compound & space group & method & theoretical band gap [eV] \\
\hline
K1 Na1 Se1 & P4/nmm & GGA-PBEsol & 2.02 \\